Computed values

| crystal | functional | nearest C neighbor distance at the minimum-energy binding site [Å] | adatom height at the lowest-energy site, relative to the outermost atom of the clean surface [Å] | Bader charge at the most stable site [e] | absolute Hirshfeld spin moment of the adatom at its most stable site [μ_B] |
|---|---|---|---|---|---|
| Ta₁ on 3% biaxially strained (tensile) graphene | r2SCAN+rVV10 | 2.38 | 1.84 | 0.85 | 2.97 |